Calculated properties

YCo3 (R-3m), (0001)-plane biaxial strain: -2.4%, cell clamped out of plane by PBEsol => net magnetic moment μ 0.73 μ_B/atom [measured: unstrained YCo3 (R-3m): saturation moment per atom = 0.38 μB (crystalline, average Co moment)]
MnBi2Se4 (C2/m) by HSE06 => net magnetic moment μ 0.71 μ_B/atom